Calculated properties

- CaMg8Rh4 (I4/mmm): OFR2 energy of formation -0.33 eV per atom
- K3LaBr6(11-20) slab (R-3), 4.1 Å thick: SOGGA (remark: doubtful: it includes the strain energy of another functional's geometry) surface energy 0.23 J/m²
- ZrPtSSe3 (Pm): DFT-LDA (remark: doubtful) mean electron mass 0.44 electron masses
- ScAuSi(11-20) slab (P-6m2), 4.2 Å thick: r2SCAN+rVV10 (remark: doubtful: it includes the strain energy of another functional's geometry) surface energy 1.74 J/m²
- In3AlSb2As2 (Amm2): DFT (PBEsol) volume 30.0 Å³ per atom
- FeCo2PdB4 (P-1): PET-OMat-S (machine-learned potential) bulk modulus 264 GPa
- orthorhombic BFO(1 0 0) slab, 8.3 Å thick: r2SCAN meta-GGA (remark: not the ground state) ionization potential 5.32 eV
- TiNi4Cu (F-43m), Hf-on-Ti substitution, sublattice concentration 1/4: r2SCAN meta-GGA density of states within about 0.4 eV of the Fermi level 0.684 states/eV per atom
- TiAu2Al(1 1 0) slab (P4/mmm), 4.3 Å thick: DFT-LDA (remark: doubtful) density of states within about 0.2 eV of the Fermi level 0.803 states/eV per atom, spin polarisation near the Fermi level 7.54 %
- AlOCl (aluminum oxide chloride) (Pca2_1): HSE06+D3 lattice constant a 5.520 Å, lattice constant b 8.414 Å, lattice constant c 4.937 Å, density 2.272 g/cm³, mean distance to the nearest neighbour 1.880 Å, mean spacing of the layers 8.414 Å [experiment: AlOCl (Pmmn): density 2.6 g/cm³ (powder, X-ray density, X-ray diffraction)]
- trirutile-type nickel tantalate(0 0 1) slab, 9.0 Å thick: DFT (PBEsol) net moment 0.22 μB per atom
- CdZn5Te6 (P3m1), neutral Zn interstitial, 36-atom cell: HSE06 hybrid DFT calculated widest gap near the Fermi level 1.238 eV, calculated gap between filled and empty levels 1.238 eV